DFT results

We ran GGA-PBEsol on Sn2InSb(110) surface [I-42d] (7.0 Å film) and found that its surface energy σ is 0.49 J m⁻².
When Ni2Fe4Pd [P-1] is calculated with GGA-PBEsol, the magnetization M is 1.73 μB/atom.